According to DFT-r2SCAN, the (Hf(Al) + Si(Al)) complex in corundum (aluminium oxide) (defect charge of -2) has a Bader partial charge q on one aluminum atom lying 5.9 Å from the defect center of 2.51 e and a ⟨q_Bader⟩ over 3 O atoms at 6.1 Å from the defect centre of -1.65 e.